Simulation summary

Calculations on diffusion of the pair of substitutional F and a vacancy on N sites along the (10-12) twin boundary in WC-type TaN with RPBE (remark: not checked against measurements) yield a segregation energy from the same defect in bulk TaN (negative if bound) of -4.87 eV.